DFT results

hybrid DFT (HSE06) run on ordered Hf0.75Zr0.25Ta0.5Nb0.5Ge in C2 finished: density of states within about 0.4 eV of the Fermi level = 0.367 states/eV per atom, energy of mixing from Zr2TaNbGe2 and Hf2TaNbGe2 in the Immm structure = 0.091 meV/atom